Computed values

According to transition-state theory on HSE06-D3(BJ)//r2SCAN+rVV10, the etch step *Zn + *OH + HF(g) + H2O(g) → *Zn-F + H2O(g) + H2O(g) (HF turning OH into H2O, with H2O as the proton's relay) on hydroxylated wurtzite ZnO(10-10), with 3.0 terminal OH, 3.0 bridging OH and 3.0 H2O per nm² (1.34 nm² cell) (remark: not checked against measurements; the products lie above the transition state) has a log₁₀ of the surface reaction rate constant k (s⁻¹) from the adsorbed state at 25 °C of 8.4, a log₁₀ of the surface reaction rate constant k (s⁻¹) from the adsorbed state at 250 °C of 10.4 and a log₁₀ of the surface reaction rate constant k (s⁻¹) from the adsorbed state at 600 °C of 11.6.
At the DFT (LDA) level, polar orthorhombic HfO$_{2}$ (space group 29) with cation-site La at 6.25% and compensating O vacancies on 1.56% of the O sublattice ((001) film at 0% biaxial strain, one quasi-random Hf30La2O63 cell, single domain, axis 1 the long one and 3 along the polarization as counted from fluorite) (remark: not checked against measurements) shows a piezoelectric tensor component e$_{33}$ of -1.53 C/m2, a piezoelectric tensor component e$_{31}$ of -1.27 C/m2, a piezoelectric tensor component e$_{32}$ of -1.40 C/m2, a piezoelectric tensor component e$_{15}$ of -0.19 C/m2 and a piezoelectric tensor component e$_{24}$ of 0.65 C/m2.
According to PBEsol on HSE06 geometries, a Nb atom occupying a Zr lattice site adjacent to a Si atom occupying a Zr lattice site in monoclinic O$_{2}$Zr (charge -1, spin 1, about C1 symmetry, nucleus: O with 1 Si at 1.69 Å, 1 Zr at 2.16 Å and 1 Nb at 2.26 Å, 2.26 Å from the atom with the most spin) has a ¹⁷O Fermi contact term of 1.68 MHz, a ¹⁷O anisotropic HFCC A$_{aniso}$ (A∥ = A$_{iso}$ + 2A_aniso) of -1.83 MHz, a ¹⁷O NQCC of -3.61 MHz and a site spin magnetisation (Voronoi-cell integration) of 0.060 electrons.
According to rev-vdW-DF2, Al(CH3CH(CH2)CH3)3 adsorbed on Al/Sc-terminated Al3Sc(111) precovered with 2.0 Me-amd per nm² (2.03 nm² cell, Me-amd: N,N'-dimethylacetamidinate) has a net Bader charge of the adsorbate of -0.46 e, an adsorption-induced work function change of -0.03 eV and a highest harmonic wavenumber of the adsorbate of 3024 cm^-1.
At the r2SCAN+rVV10//rev-vdW-DF2 level, the reaction HfI4* + Si* → HfI3* + SiI* on Si-terminated HfSi(210) (axes b < c < a) (remark: this method puts whole depositions too far uphill) shows a reaction energy relative to isolated adsorbed species, without coadsorbate interactions of 0.49 eV.
At the TASK level, Mo-on-Al substitution near the interface between an amorphous Al$_{2}$O$_{3}$ overlayer and a MoS$_{2}$ monolayer (2.3 Å into the amorphous Al2O3 from interface 1, at a site bonded to 4 O) (remark: one site in one model; includes a wider rearrangement of the stack; not converged with the cell's size; the same calculation in HSE06 missed its lab check) shows an E(+2/+1) − E$_{v}$, 1L-MoS$_{2}$ of 1.11 eV.
According to DD-PBE0 on HSE06 geometries, a F atom occupying an O lattice site adjacent to an Y atom occupying a Hf lattice site in polar orthorhombic HfO$_{2}$ [Pca2$_{1}$, orthorhombic] (charge +1, spin 1/2, on the O site with 3 Hf at a mean 2.10 Å, about C1 symmetry, nucleus: Hf with 7 O at 2.09 to 2.23 Å, 2.12 Å from the atom with the most spin) (remark: the electron may be partly the host's own) has a site spin magnetisation (Voronoi-cell integration) of -0.010 electrons.
According to DFT-r2SCAN, B on Ge's site next to N on Ge's site in diamond-cubic Ge [Fd-3m] (at the measured lattice, charge 0, C3v symmetry, atom: the defect's N, with 3 Ge as neighbours) has a single-atom spring constant k$_{max}$ along the stiffest direction with all other atoms clamped of 14.2 eV/Å², a middle eigenvalue of the on-site force-constant matrix with all other atoms held fixed of 14.2 eV/Å² and an on-site IFC (softest axis, other atoms fixed) of 3.19 eV/Å².
At the RPBE//rev-vdW-DF2 level, Mo((CH3)3CN)2(N(CH3)2)2 adsorbed on Si-terminated tetragonal MoSi2(112) precovered with 4.8 CH3 per nm² (1.65 nm² cell) (remark: the same calculation in rev-vdW-DF2 missed its lab check on clean surfaces) shows a binding energy to the surface (negative if bound) of 0.37 eV.
At the r2SCAN ΔSCF on r2SCAN+rVV10 geometries level, a C atom (in C4H8O; bonded to H, O and C, and to O of the surface) of reacted butanal (turned into C4H9O2 (with OH from the slab, on Ti)) on hydroxylated anatase TiO$_{2}$(001) surface (4.7 terminal OH/nm²) (coverage 0.78 per nm²) (remark: the real surface's full reconstruction is left out; other products may be lower) shows an E$_{B}$(C 1s) (adsorbate-free surface E$_{vac}$ = 0, calibrated to one experimental line) of 293.26 eV.
According to B3LYP-D4/C-PCM, the wet H$_{3}$PO$_{4}$ etch of the Si-O bond in Si(CH$_{2}$CH$_{2}$CF$_{3}$)(CH$_{3}$)$_{2}$-OSiH$_{3}$, a cluster representing a silylated oxide or low-k film (3 further explicit waters, etchant at 1 mol/L, direct path with no adduct) (remark: this method missed its lab check) has a ΔG(lower → upper point) at T = 25 °C using the barrier-determining pair from ωB97M-V of 111.7 kJ mol⁻¹.
At the DFT (LDA) level, a bilayer of α-In2Se3-type In2Te3 (fourfold side down) on α-In2Se3-type In2Te3 (fourfold side up) in AcBbA AbBcA stacking (sites lettered from the bottom, anions in capitals) (remark: not checked against measurements; a layer's own planes slip at some shifts, so it may keep its form only by symmetry) shows an energy referenced to the AcBbA BcCaB stacking sequence of 108.93 meV per unit cell and a vertical separation between the closest atomic planes of neighboring layers of 4.080 Å.
At the DFT-r2SCAN level, an O vacancy adjacent to H in an interstitial position in sinoite (N$_{2}$OSi$_{2}$) (charge +1, atom: N with 3 Si at 1.69 to 1.75 Å, 2.6 Å from the defect) (remark: the H fills the vacancy) shows a N Bader charge q (ground state) of -2.29 e and a N Bader charge variation ΔQ with respect to the perfect lattice of 0.02 e.
At the r2SCAN ΔSCF on r2SCAN+rVV10 geometries level, a surface Ti atom (bonded to 8 Si, and to F of the adsorbate; 0.1 Å above the adsorbate-free surface's top heavy atom; one of 3 alike) beside reacted TaF5 (split into F4Ta (on Si and Ti) and F (on Ti)) on clean C54 TiSi$_{2}$(001) surface (coverage 0.64 per nm²) (remark: its lab check passed, but had no case like this; the thin slab distorts; the surface is metastable, as it has a lower form; its calibration, in a metal, may not carry over; other products may be lower) shows an E$_{B}$(Ti 2p3/2) (E$_{F}$ = 0, calibrated to one experimental line) of 454.17 eV.
According to DD-RSH-CAM, an Ir atom occupying a B lattice site in BN [F$\bar{4}$3m, cubic] has a maximum stable charge state, q$_{max}$ of 2 e and a lower limit of the stable charge states of -2 e.
At the LAK on r2SCAN geometries level, an In atom (bonded to 6 O; 3.59 Å from the defect) at an O vacancy (charge 0; the missing O was bonded to 2 In, 1 Ga and 1 Zn; nearest metals Ga at 1.4 Å, In at 2.0 Å, In at 2.2 Å, Zn at 2.6 Å and Ga at 3.2 Å) in amorphous In-Ga-Zn oxide (In:Ga:Zn = 3:1:1) (remark: such values missed their lab check, which had only other elements; a learned potential made the glass; it may ionize in a larger cell) shows a C_Q(¹¹⁵In) of 268 MHz.
At the one-shot HSE06 on r2SCAN+rVV10 orbitals and geometries level, an isolated slab with 6 metal-atom layers built from bulk P21/c Hf$_{0.5}$Zr$_{0.5}$O$_{2}$ in the (001) orientation (Hf and Zr in alternate planes, 2×1 cell, bare, doped with 2 Y for Hf and 1 O vacancy per 53 Å² cell, dopants in the second cation layer at the face with the lower vacuum level before doping) (remark: not checked against measurements) shows a solution energy E$_{sol}$ with respect to C-type Y$_{2}$O$_{3}$ and monoclinic HfO$_{2}$ of 0.476 eV per Y.
At the DFT-PBEsol level, Fe ad-cluster of 6 atoms on Rh(111) (lowest form found, unreacted with the surface) (remark: the same calculation in r2SCAN+rVV10 missed its lab check) shows an energy gain per atom on clustering of isolated adatoms (positive if clustering is favourable) of 0.33 eV, a ΔE for detaching one adatom to infinite separation on the surface of 0.45 eV, a per-atom energy with the bulk metal as zero of 0.63 eV, a cluster binding energy per atom with respect to atoms in vacuum (> 0 if bound) of 5.03 eV, a fragmentation energy, N → 4 + 2 atoms, both fragments adsorbed of 0.84 eV and a fragmentation energy, N → 3 + 3 atoms, both fragments adsorbed of 0.75 eV.
According to DFT-r2SCAN, a Ga atom (with a share of the trapped electrons; neighbours O at 1.84, 1.88 and 1.89 Å; nearest metal In at 2.63 Å; 4.05 Å from the defect) at interstitial H (charge -1; as a hydroxyl; nearest metals Zn at 2.3 Å, Zn at 2.4 Å, Ga at 2.5 Å, Ga at 2.6 Å and Zn at 2.7 Å) in a-InGaZnO (In:Ga:Zn = 2:3:1) (remark: a learned potential made the glass; metals trap two of the electrons, and in HSE06 such forms are almost never as stable as charge +1) has an additional s electron count in the atom's sphere compared with its defect-free value of 0.07.
According to PBEsol on r2SCAN geometries, dissolved Sb in Mo3Si [Pm-3n] (rich limits set by the pure elements or spontaneous vacancies, ignoring other compounds) (remark: not checked against measurements) has an equilibrium activation energy for diffusion by the interstitial mechanism, relative to its most stable site (Mo-rich limit) of 10.18 eV and an equilibrium activation energy for diffusion by the interstitial mechanism, relative to its most stable site (Si-rich limit) of 8.70 eV.
According to LAK on r2SCAN geometries, a Ga atom (bonded to 4 O; 2.86 Å from the defect) at interstitial H (charge -1; as a hydroxyl; nearest metals In at 2.5 Å, In at 2.7 Å, In at 2.8 Å, Ga at 2.8 Å and Ga at 2.9 Å) in amorphous In-Ga-Zn oxide (In:Ga:Zn = 10:1:1) (remark: such values missed their lab check; a learned potential made the glass; it may ionize in a larger cell; metals trap two of the electrons, and in HSE06 such forms are almost never as stable as charge +1) has a ⁷¹Ga quadrupole coupling constant (C_Q) of 16.2 MHz.
At the PBEsol on HSE06 geometries level, an O vacancy with added F (charge +1; 0.3 Å into the amorphous Si4O5N2 from the interface; nearest its centre are F at 0.1 Å, Si at 1.7 Å and Si at 2.0 Å) in a stack of Si$_{4}$O$_{5}$N$_{2}$-covered Si(001) (remark: atoms' shifts narrowly missed their lab check; one small model of the interface) shows a change in initial-state Si 2p binding energy caused by the defect at one atom 1.7 Å from its centre of 1.18 eV, a change in initial-state Si 2p binding energy caused by the defect at one atom 2.0 Å from its centre of 0.95 eV, a defect-induced O 1s core-level binding energy shift (initial-state approximation, mean of 2 atoms at 2.5 Å from the defect centre) of 0.80 eV, a change in initial-state N 1s binding energy caused by the defect at one atom 2.8 Å from its centre of 0.65 eV, a change in initial-state Si 2p binding energy caused by the defect at one atom 3.1 Å from its centre of 0.54 eV and a change in initial-state N 1s binding energy caused by the defect at one atom 3.2 Å from its centre of 0.38 eV.
According to rev-vdW-DF2, the reaction Al(iPr-amd)(C2H5)* → Al(iPr-amd)* + C2H5* on Al-terminated NiAl(100) (iPr-amd: N,N'-diisopropylacetamidinate) (remark: this method puts whole depositions too far uphill) has a reaction energy relative to isolated adsorbed species, without coadsorbate interactions of -0.09 eV.
According to binary-encounter-Bethe (BEB) theory on G0W0 levels//ωB97X-D3(BJ), gaseous AlMe2(OCH2CF3) (name: dimethyl(2,2,2-trifluoroethoxo)aluminium) (remark: not checked against measurements) has an electron energy at which the ionization cross section peaks of 86 eV.